At the DFT-PBEsol level, ordered Zr3Ga0.5Al0.5 in P-6m2, No. 187 shows a resistivity at 300 K of 63.0 μΩ cm.

According to DFT-PBEsol, the calcium nickel silicide CaNiSi2 in P63/mmc, No. 194 has a resistivity at 300 K of 14.9 μΩ cm.

According to DFT-PBEsol, the Pt-Cd-Al compound Pt2CdAl in P4/mmm, No. 123 has a resistivity at 300 K of 5.1 μΩ cm.

At the DFT (r2SCAN) level, the zirconium aluminum antimonide ZrAlSb2 in Amm2, No. 38 shows a resistivity at 300 K of 20.7 μΩ cm.